Computed values

1. AlSb (space group F-43m): GW (G0W0@LDA) calculated direct gap Eg,dir 1.960 eV [measured: smallest direct gap 2.38 eV (sphalerite)]
2. CdZn₅S₅Se (space group P3m1), under biaxial strain of +1% in the (11-20) plane: HSE06@PBE calculated direct gap Eg,dir 2.077 eV